Computed values

AuInN2 [R-3m] was studied in vdW-DF-cx, where its atomic volume equals 13 Å³/atom.

WCdSr2O6 [Pmmn] was studied in PET-OMat-S (machine-learned potential), where its energy relative to the I4/m phase equals 54.48 meV/atom.

Sn5Ge3Pb4 [P3m1] was studied in PBEsol, where its ΔEf equals 0.2 eV per atom.

Be3HgO4 [I-42m] was studied in MACE-MPA-0 (machine-learned potential) (remark: without LO-TO splitting), where its highest-frequency Γ mode without LO–TO splitting equals 664 1/cm.